DFT results

We ran GFN1-xTB (tight binding) on ordered Sn0.3Ge0.6Si0.1 (R3m) ((0001) plane strained biaxially by +1%) and found that its energy relative to the unstrained cell is 1.864 meV/atom and its mean in-plane stress, positive in tension is 1.110 GPa. We ran rigid-ion Morse (force field) on lithium orthotitanate (Li4TiO4) (Cmcm) (under uniaxial strain of -0.5% in the [001] direction) and found that its energy relative to the unstrained cell is 0.104 meV/atom and its uniaxial stress, positive in tension is -0.654 GPa. When PtCu3Al8 (C222) (+0.75% biaxial strain in the (001) plane) is calculated with EAM (force field), the energy relative to the unstrained cell is 0.305 meV/atom and the mean in-plane stress, positive in tension is 0.410 GPa. We ran SevenNet-l3i5 (machine-learned potential) on CoNiO2 (R-3m) ((0001) plane strained biaxially by -1.2%) (remark: doubtful: it relaxed to a cell whose proportions differ from the given one's by over 8%) and found that its energy relative to the unstrained cell is 2.388 meV/atom and its mean in-plane stress, positive in tension is -3.231 GPa. We ran SevenNet-l3i5 (machine-learned potential) on ordered ScGa0.5Al0.5O3 (P-6m2) (under uniaxial strain of +1.6% in the [0001] direction, other dimensions fixed) and found that its energy relative to the unstrained cell is 2.277 meV/atom and its uniaxial stress, positive in tension is 4.096 GPa. We ran PET-OMat-S (machine-learned potential) on IrCo (Pm) ((010) plane strained biaxially by -2%) and found that its energy relative to the unstrained cell is 15.69 meV/atom and its mean in-plane stress, positive in tension is -10.11 GPa. When zinc-blende CdTe (F-43m) (-1% biaxial strain in the (111) plane) is calculated with bond-order (force field), the energy relative to the unstrained cell is 1.486 meV/atom and the mean in-plane stress, positive in tension is -0.703 GPa. When In3GaN3As (Amm2) (+3% shear strain between [001] and [100]) is calculated with TPSS, the energy relative to the unstrained cell is 2.477 meV/atom and the shear stress is 1.515 GPa. We ran DFT-PBE on GeSc2SeTe3 (Imm2) ((001) plane strained biaxially by -3.6%, remaining dimensions unchanged) and found that its energy relative to the unstrained cell is 34.64 meV/atom and its mean in-plane stress, positive in tension is -5.993 GPa. When ordered Hf0.5Zr0.5NbO4 (Amm2) ((001) plane strained biaxially by -2%) is calculated with DFT-PBEsol, the energy relative to the unstrained cell is 16.94 meV/atom and the mean in-plane stress, positive in tension is -12.60 GPa. We ran DFT-r2SCAN on tungsten trioxide (WO3) (Pm-3m) ((001) plane strained biaxially by +1%) and found that its energy relative to the unstrained cell is 5.512 meV/atom and its mean in-plane stress, positive in tension is 6.667 GPa. We ran PET-OMAD-S+D3(BJ) (machine-learned potential) on Ga4TeSeS2 (P3m1) (+2% uniaxial strain along [1-100], other dimensions held) and found that its energy relative to the unstrained cell is 2.682 meV/atom and its uniaxial stress, positive in tension is 1.847 GPa.